First-principles data

r²SCAN on r²SCAN+rVV10 geometries run on hydroxyl-covered monoclinic HfO2(001) with a bridging OH density of 7.6 × 10¹⁴ cm⁻², N atom (in C9H24HfN3; bonded to 2 C and Hf; one of 2 alike) of the adsorbed product of the step O-H* + Hf(NEtMe)4 → O-Hf(NEtMe)3* + HNEtMe, at a coverage of 0.95/nm² (remark: the product may have lower forms) finished: ground-state q_Bader(N) = -1.30 e, final-state Bader charge of N, including the core-hole charge = -1.20 e, change in adsorbate Bader electron population from the ground state to the core-hole state (overestimates electron transfer) = 0.16, initial-state ΔBE(N 1s) range across like atoms (max − min) = 0.15 eV
HSE06 ΔSCF on r²SCAN geometries run on amorphous oxide with a metal composition of In:Ga:Zn = 5:1:3, In atom (with a share of the trapped electrons; neighbours O at 2.15, 2.18, 2.18 and 2.23 Å; nearest metal Ga at 2.99 Å; 2.12 Å from the defect) at an O vacancy (charge 0; the missing O was bonded to 2 In, 1 Ga and 1 Zn; nearest metals Ga at 1.8 Å, In at 2.1 Å, In at 2.1 Å, Zn at 2.5 Å and Ga at 3.5 Å) (remark: not checked against measurements; a learned potential made the glass) finished: ΔEB(In 3d) with respect to the pristine-film In average = -0.29 eV
HSE06 ΔSCF run on Si(001)/SiO2/HfO2 stack, O atom (bonded to 1 Si at 1.66 Å and 1 Hf at 1.99 Å with an angle of 130°; 2.7 Å from the defect's centre; 2.6 Å into the amorphous SiO2 from the SiO2/HfO2 interface nearest the channel's lower face) at an O vacancy (charge 0; 2.2 Å into the amorphous SiO2 from the Si/SiO2 interface at the channel's lower face) in a stack (remark: atoms' shifts narrowly missed their lab check; one small model of the interface) finished: O 1s CLS vs. the same atom with the defect absent = -0.26 eV
hybrid DFT (HSE06) run on bixbyite yttrium(III) oxide, Pt_Y center, Wyckoff 24d, CN = 6 (O), d_avg = 2.28 Å finished: lowest thermodynamically stable charge state = -3 e
PBE0-D3(BJ)/SMD//B3LYP-D4 run on process NH3 + Si(OH)(OSiH3)3 → Si(NH2)(OSiH3)3 + H2O in the aqueous phase, non-ionized species at 1 mol·L⁻¹ in pure water, solvent not modeled explicitly (remark: checked against only a few measurements) finished: Gibbs free energy of reaction at 25 °C = 41.9 kJ/mol
r²SCAN+rVV10 run on tetragonal (P42/nmc) ZrO2 with La on 12.5% of the cation sites and F on 6.25% of the anion sites, stress-free, one quasi-random Zr28La4O60F4 cell (remark: not checked against measurements; the tetragonal cell is distorted, and is tetragonal only on average) finished: one third of the trace of the optical dielectric tensor = 4.88
r²SCAN+rVV10 run on rearranged, initially bare β-Si3N4(0001) with 1.3 N/nm² each replaced by 3 F, removal of one surface atom as SiF4(g), 1.50 nm² surface cell (remark: not checked against measurements; a rebuilt layer, which a real surface needn't reach; an upper bound) finished: energy cost of removal at the easiest site found, with any ligands abstracted from the surface = 10.00 eV
transition-state theory on HSE06-D3(BJ)//r²SCAN+rVV10 run on a-Ta2O5 with a surface OH coverage of 4.7 per nm², reaction Ru(tmm)(CO)3 → Ru(tmm)(CO)2* + CO (Ru(tmm)(CO)3 = tricarbonyl(trimethylenemethane)ruthenium) at a full inhibitor layer of bis(dimethylamino)dimethylsilane (bound by SiMe2(NMe2)2 + H* → SiC4H12N* + C2H7N; 3.1 per nm²), less one molecule per cell,, 1.27 nm² surface unit cell, gas-phase pressure of 10 Pa (remark: not checked against measurements; one patch of a glass that a learned potential made; other bonds change too; the slab has a lower form; with estimated vibrations) finished: log10 of net reaction events per site per second at 150 °C, disregarding competing reactions = -17.4, log10 of net reaction events per site per second at 250 °C, disregarding competing reactions = -14.2, log10 of net reaction events per site per second at 350 °C, disregarding competing reactions = -12.1
ωB97X-D3(BJ) run on gaseous CH2ClI, name: chloroiodomethane finished: r(C-H) (center to ligand) = 1.085 Å, C–Cl interatomic distance = 1.759 Å, C–I interatomic distance = 2.119 Å, ∠Cl–C–H = 109 °, ∠Cl–C–I = 113 °, H-C-H bond angle = 111 °
DFT (PBEsol) run on 16-formula-unit anatase TiO2 cell containing 2 Bi_Ti and 1 oxygen vacancy (V_O), lowest-energy arrangement identified, zero stress, space group P-1, ideal anatase cell setting with a ≤ b (remark: not checked against measurements; the anatase cell is partly reconstructed) finished: unit-cell edge length a = 3.744 Å, lattice parameter b = 3.831 Å, cell parameter along the c axis = 10.005 Å, volume per f.u. = 35.85 Å3, maximum angular distortion of the unit cell from 90° = 2.3 °
ωB97M-V//ωB97X-D3(BJ) run on Cl-atom loss on electron ionization of gaseous SiFCl3 (products: SiFCl2⁺ + Cl + 2 e⁻) (remark: not checked against measurements) finished: thermodynamic threshold (T = 0 K) = 12.91 eV
scalar-relativistic r²SCAN run on isolated neutral Fe–Re atom pair, spin treatment: unrestricted, state: lowest found finished: ⟨S²⟩(R = 1.3 Å) = 3.77, ⟨S²⟩(R = 1.4 Å) = 3.78, ⟨S²⟩(R = 1.5 Å) = 3.79, ⟨S²⟩(R = 1.6 Å) = 3.80, ⟨S²⟩(R = 1.8 Å) = 3.81, ⟨S²⟩(R = 2 Å) = 15.87
DFT (r2SCAN) run on 4H-SiC (P63mc), interstitial B, net spin 0 μB at charge +3 and 1 μB at charge +2, in a metastable form at charge +3 (remark: such values missed their lab check) finished: E_rel (q = +3, from the q = +2 geometry) = 0.52 eV, Huang–Rhys factor in charge state +3, starting from the geometry of charge state +2 = 6.6, effective phonon frequency ħΩ for charge state +3 in the +3/+2 configuration coordinate diagram = 73 meV, E_rel (q = +2, from the q = +3 geometry) = 0.48 eV, Huang–Rhys factor in charge state +2, starting from the geometry of charge state +3 = 6.2, effective phonon frequency ħΩ for charge state +2 in the +3/+2 configuration coordinate diagram = 71 meV
rev-vdW-DF2 run on Ag on Pd's site beside a vacancy of Se in free-standing monolayer PdSe2 (pentagonal) (remark: a lower bound, as the guest's own compounds aren't counted; not checked against measurements) finished: formation energy at q = 0 under selenium-rich conditions with face-centered cubic silver as the Ag source = 2.10 eV, formation energy at q = 0 under palladium-rich conditions with face-centered cubic silver as the Ag source = 2.29 eV
r²SCAN+rVV10 run on perovskite CdSnO3, stress-free, space group Pnma, pseudocubic axes a ≤ b ≤ c finished: unit-cell edge length a = 3.908 Å, lattice parameter b = 3.908 Å, cell parameter along the c axis = 3.942 Å, volume per f.u. = 60.17 Å3
rev-vdW-DF2 run on CsCl-type RuSi(110) slab with one I-for-Ru substitution 4.2 Å below its Ru/Si-terminated surface finished: Δz of I from the topmost clean-surface atoms (positive outward) = -4.06 Å, deviation of the iodine atom from the regular lattice position = 0.18 Å, distance from the iodine atom to its nearest silicon neighbor = 2.71 Å, distance from the iodine atom to its nearest ruthenium neighbor = 2.81 Å, atoms-in-molecules (AIM) charge of iodine = -0.11 e, maximum host-atom displacement = 0.36 Å
r²SCAN-D4//ωB97X-D3(BJ) run on dissociative electron ionisation of an isolated SiOI2 molecule giving neutral SiI2, O⁺ and 2 outgoing electrons (remark: not checked against measurements) finished: thermodynamic threshold (T = 0 K) = 19.33 eV
PBE0-D3(BJ)//ωB97X-D3(BJ) run on gas-phase dissociation WCp(CO)2 → W(CO)2 + Cp (remark: not checked against measurements; a ground state's spin is unsure) finished: BDE at 0 K = 4.83 eV
LAK on r²SCAN geometries run on amorphous oxide of In and Zn in the atomic ratio 2:1, In atom (neighbours O at 2.12, 2.15, 2.19, 2.21, 2.26 and 2.43 Å; nearest metal Zn at 3.11 Å; 5.46 Å from the defect) at an O vacancy holding one H (charge 0; as H on metal; the missing O was bonded to 4 In; nearest metals In at 2.0 Å, In at 2.2 Å, In at 2.2 Å, In at 2.7 Å and Zn at 3.6 Å) (remark: a learned potential made the glass; it may ionize in a larger cell; this form is never the stable one in HSE06) finished: s contribution to the local spin moment in the PAW sphere = 0.003 electrons, l = 1 projected spin population in the atom's PAW augmentation sphere = 0.002 electrons, atomic d spin population ρd within the PAW radius = 0.001 electrons
r²SCAN-D4//ωB97X-D3(BJ) run on gas-phase ion-pair formation e⁻ + W(NtBu)2(NMe2)2 → W(NtBu)2(NMe2)⁺ + NMe2⁻ + e⁻ (remark: not checked against measurements) finished: thermodynamic threshold (T = 0 K) = 9.53 eV
ωB97M-V/SMD//B3LYP-D4 run on aqueous cleavage of the Si-H bond of SiH(SiH3)2-H (a cluster model of silicon) by HO2⁻ (keeping its O-O bond), 3 extra explicit H2O, [etchant] = 1 M, associative pathway (remark: this method missed its lab check) finished: ΔG‡ at 25 °C (maximum rise in G from the reactants or any prior minimum) = 75.7 kJ/mol, log10 of the pseudo-first-order Eyring rate constant per bond in s⁻¹ at 25 °C and 1 mol/L etchant = -0.5, dilute-limit log k at 25 °C (k = second-order Eyring rate constant per bond in M⁻¹ s⁻¹) = -0.5
r²SCAN+rVV10 run on fluorinated silicate glass (SiOF) containing 7 at.% F (Si36F8O68 cell), reaction Si-F + H2 → Si-H + HF of one molecule with one Si-F bond, at one 1.59 Å bond picked for a low transition state, with the attacked Si bonded to F at 1.59, O at 1.60, O at 1.60 and O at 1.62 Å, and the leaving F to 1 Si, with the molecule beside it, before it reacts (remark: the glass is a bond-switching model) finished: Si–F distance (attacked atom to leaving atom) = 1.59 Å, distance between the attacked Si and the attacking H of the molecule = 4.19 Å, distance between the molecule's attacking and transferred hydrogen atoms = 0.75 Å, distance d(F–H) between the leaving and transferred atoms = 5.24 Å
DFT (r2SCAN) run on indium gallium zinc oxide (R3m), Al_Zn center, ordered cell, defect charge +1 finished: Al self-force constant along the softest principal axis = 19.1 eV/Å², intermediate principal on-site spring constant k_mid of aluminum = 24.1 eV/Å², on-site spring constant k_max of aluminum in the direction of greatest stiffness = 24.1 eV/Å²
hybrid DFT (HSE06) run on gallium(III) nitride, N_i center, charge 0, spin 1/2, about Cs symmetry, nucleus: Ga with 4 N at 1.92 to 1.95 Å, 4.56 Å from the atom with the most spin, mean of 2 alike (remark: the isotropic part lacks core polarization) finished: ⁶⁹Ga principal hyperfine coupling constant (smallest in magnitude) = 6.95 MHz, middle principal value of A(⁶⁹Ga) by magnitude = 6.99 MHz, principal value of A(⁶⁹Ga) with the greatest magnitude = 10.2 MHz